DFT results

* 4H-SiC in P63mc, Mg on Si's site, 4H polytype, charge -1, nearly C3v symmetry, local vibrational mode: the 2nd highest of 4, mostly of atoms other than the defect's Mg, in a phonon gap: PBEsol at r2SCAN's lattice (remark: its lab check passed, but had no case like this) harmonic wavenumber (96-site cell, one k-point) 659 cm-1
* α-cristobalite SiO2(101) with 4.9 single silanols per nm², loss peak (mostly the antisymmetric Si-O stretch of O bonded to two Si) in the infrared difference spectrum (after less before, reacting groups only, field normal to the surface, 20 cm-1 line width) of the step O-SiMe3* + HfCl4 → O-HfCl3* + SiMe3Cl (earlier: SiMe3(NMe2) binds at O-H and loses NMe2 as HNMe2), 1.6 nm² cell: r2SCAN+rVV10 (remark: such values missed their lab check in r2SCAN+rVV10; the product may have lower forms) harmonic wavenumber 1085 cm-1